Computed values

adsorbed SiClI3 on Co/Si-terminated CoSi2(110) by r2SCAN+rVV10//rev-vdW-DF2 (remark: the same calculation in rev-vdW-DF2 missed its lab check) => binding energy to the surface (negative if bound) -1.24 eV, formation energy with HCl(g), SiH4(g), HI(g) and H2(g) as reference species -4.10 eV
Rh(EtCp)(chd) adsorbed on Rh(211) precovered with 7.9 O per nm², 1.78 nm² cell, chd: 1,3-cyclohexadiene by RPBE//rev-vdW-DF2 (remark: the same calculation in rev-vdW-DF2 missed its lab check on clean surfaces; the layer rearranges into a higher form than its reference, and a lower one may exist; an adsorbate's ring lies on the surface, and has nearly left its metal) => binding energy to the surface (negative if bound) 1.65 eV, change in adsorbate binding energy from the clean surface (positive = weakened, negative = strengthened) 2.09 eV
OH on C-type (bixbyite) Y2O3(111) after fluorination to 9.3 F per square nanometre, non-dissociative adsorption, θ = 0.52 nm⁻² by RPBE-D3//r2SCAN+rVV10 (remark: not checked against measurements; a self-trapped state could be lower; the gap nearly closes, so it's sensitive to the cell and method; one of several forms of this termination; a bond of the surface opens) => ΔE_ads (negative means binding) -1.46 eV
NH2 adsorbed on bare Ge(111), with adatoms and rest atoms (2×2), non-dissociative adsorption, θ = 0.60 nm⁻² by HSE06-D3//r2SCAN+rVV10 (remark: the same calculation in r2SCAN+rVV10 missed its lab check; the gap nearly closes, so it's sensitive to the cell and method; at best metastable, as a reacted form is lower in r2SCAN+rVV10) => ΔE_ads (negative means binding) -2.74 eV
NF3 adsorbed on bare wurtzite-phase ZnO(10-10), non-dissociative adsorption, θ = 0.75 nm⁻² by RPBE-D3//r2SCAN+rVV10 (remark: not checked against measurements; at best metastable, as a reacted form is lower in r2SCAN+rVV10) => ΔE_ads (negative means binding) -0.17 eV
SiMe3(OMe) adsorbed on Si(111), with one H on each top Si atom, non-dissociative adsorption, θ = 0.87 nm⁻² by rev-vdW-DF2//r2SCAN+rVV10 (remark: not checked against measurements) => ΔE_ads (negative means binding) -0.32 eV
MoOF4 adsorbed on the Mo(110) surface precovered with 10.7 × 10^14 NH/cm², in-plane cell area 1.12 nm² by optB88-vdW//rev-vdW-DF2 (remark: the same calculation in rev-vdW-DF2 missed its lab check on clean surfaces) => binding energy to the surface (negative if bound) -2.61 eV
SiH2Cl2 on Si-terminated NiSi2(111) with 7.8 preadsorbed CO per nm², in-plane cell area 1.15 nm² by rev-vdW-DF2 (remark: this method missed its lab check on clean surfaces; the surface itself rearranges; the layer rearranges into a lower form than its reference; an adsorbed state may be short-lived; the layer has a lower arrangement that the search missed; the layer is metastable) => binding energy to the surface (negative if bound) -0.44 eV, change in adsorbate binding energy from the clean surface (positive = weakened, negative = strengthened) -0.09 eV
O3 on clean β-Si3N4(10-10), non-dissociative adsorption, θ = 0.76 nm⁻² by rev-vdW-DF2//r2SCAN+rVV10 (remark: not checked against measurements; a bond of the surface opens) => ΔE_ads (negative means binding) -6.25 eV
O3 on amorphous Ta2O5 with 4.7 OH/nm², non-dissociative adsorption, θ = 0.79 nm⁻² by HSE06-D3//r2SCAN+rVV10 (remark: not checked against measurements; the gap nearly closes, so it's sensitive to the cell and method; one small patch, and a learned potential made the glass; the surface is metastable, as it has a lower form) => ΔE_ads (negative means binding) -0.33 eV
acetylacetone (enol) adsorbed on fluorinated hexagonal La2O3(0001), with 15.0 F per nm², coverage 0.83 per nm², intact by HSE06-D3//r2SCAN+rVV10 (remark: not checked against measurements; one of several forms of this termination; the surface is metastable, as it has a lower form) => ΔE_ads (negative means binding) -1.24 eV
CF2 adsorbed on fluorinated anatase TiO2(001) with 4.7 terminal F per nm², non-dissociative adsorption, θ = 0.78 nm⁻² by rev-vdW-DF2//r2SCAN+rVV10 (remark: not checked against measurements; distant slab atoms move, so it may depend on the cell's size; the real surface's reconstruction is left out; at best metastable, as a reacted form is lower in r2SCAN+rVV10) => ΔE_ads (negative means binding) -1.04 eV
SiF4 adsorbed on the Si-terminated TaSi2(10-12) surface pre-covered by 3.9 Cl nm⁻², in-plane cell area 1.53 nm² by RPBE//rev-vdW-DF2 (remark: the same calculation in rev-vdW-DF2 missed its lab check on clean surfaces) => binding energy to the surface (negative if bound) 0.09 eV, change in adsorbate binding energy from the clean surface (positive = weakened, negative = strengthened) 0.01 eV
CH4 on H-covered GaN(0001) where H occupies 3/4 of the top-layer Ga atoms, non-dissociative adsorption, θ = 0.95 nm⁻² by RPBE-D3//r2SCAN+rVV10 (remark: not checked against measurements; the slab has an unscreened polarization field) => ΔE_ads (negative means binding) -0.26 eV
atomic N adsorbed on bare amorphous Al2O3, coverage 0.90 per nm² by r2SCAN+rVV10 (remark: not checked against measurements; one small patch, and a learned potential made the glass) => ΔE_ads (negative means binding) -1.22 eV, adsorption energy using one-half the total energy of free N2 as the zero 3.58 eV
Ir(C2H4)2(acac) adsorbed on Ir(111) precovered with 2.5 acac per nm², 1.61 nm² cell, acac: acetylacetonate by r2SCAN+rVV10//rev-vdW-DF2 (remark: the same calculation in rev-vdW-DF2 missed its lab check on clean surfaces) => binding energy to the surface (negative if bound) -1.09 eV
AlH2(CH3) adsorbed on the Al-terminated NiAl(100) surface by RPBE//rev-vdW-DF2 (remark: the same calculation in rev-vdW-DF2 missed its lab check) => binding energy to the surface (negative if bound) -2.29 eV, formation energy (reference species: Al(s), CH4(g), H2(g)) -0.74 eV
SiCl4 adsorbed on Ni/Si-terminated NiSi(111) precovered with 1.9 acac per nm², 1.54 nm² cell, acac: acetylacetonate by optB88-vdW//rev-vdW-DF2 (remark: the same calculation in rev-vdW-DF2 missed its lab check on clean surfaces) => binding energy to the surface (negative if bound) -0.69 eV
SiH3N(CH3)2* on Si-terminated PtSi(011) (b < a < c) at a preadsorbed Cl coverage of 6.3 nm⁻², in-plane cell area 1.58 nm² by rev-vdW-DF2 (remark: this method missed its lab check on clean surfaces) => binding energy to the surface (negative if bound) -0.35 eV
N2H4 adsorbate on the Ti-terminated face of bare TiN(111), non-dissociative adsorption, θ = 1.08 nm⁻² by RPBE (remark: the same calculation in r2SCAN+rVV10 missed its lab check; the slab's magnetism is unchecked; at best metastable, as a reacted form is lower in r2SCAN+rVV10) => ΔE_ads (negative means binding) -1.02 eV
HCOOH on EtCp-precovered Ru(10-15) (1.8 EtCp/nm²), in-plane cell area 1.69 nm² by optB88-vdW//rev-vdW-DF2 (remark: the same calculation in rev-vdW-DF2 missed its lab check on clean surfaces; an adsorbed state may be short-lived) => binding energy to the surface (negative if bound) -1.33 eV
SiMe3(OH) adsorbed on bare monoclinic ZrO2(-111), coverage 0.75 per nm², intact by RPBE-D3//r2SCAN+rVV10 (remark: not checked against measurements; at best metastable, as a reacted form is lower in r2SCAN+rVV10) => ΔE_ads (negative means binding) -1.43 eV
In(CH3)3* on clean InAs(110), non-dissociative adsorption, θ = 0.64 nm⁻² by rev-vdW-DF2//r2SCAN+rVV10 (remark: the same calculation in r2SCAN+rVV10 missed its lab check; partly dissociated, with a bond stretched by over 18%; at best metastable, as a reacted form is lower in r2SCAN+rVV10) => ΔE_ads (negative means binding) -1.03 eV
HBr adsorbed on Si-terminated NbSi2(10-12) precovered with 6.5 Br per nm², 1.53 nm² cell by rev-vdW-DF2 (remark: this method missed its lab check on clean surfaces; the surface itself rearranges) => binding energy to the surface (negative if bound) -0.27 eV, change in adsorbate binding energy from the clean surface (positive = weakened, negative = strengthened) 0.00 eV